DFT results

With LAK on r2SCAN geometries, we obtain for an In atom (bonded to 4 O; to 5 O without the defect; 2.19 Å from the defect) at an O vacancy (charge 0; the missing O was bonded to 2 In and 2 Ga; nearest metals Ga at 1.6 Å, In at 2.0 Å, In at 2.2 Å, Ga at 2.2 Å and Zn at 3.5 Å) in amorphous In-Ga-Zn-O (In:Ga:Zn = 2:3:1) (remark: such values missed their lab check, which had only other elements; a learned potential made the glass) a C_Q(¹¹⁵In) of 312 MHz.

Calculations on an In atom (bonded to 5 O at 2.10 to 2.12 Å) in a-InZnO (In:Zn = 1:3) (defect-free, quenched sample 5) with r2SCAN with semicore states (remark: such values missed their lab check, which had only other elements; a learned potential made the glass) yield a C_Q(¹¹⁵In) of 194 MHz.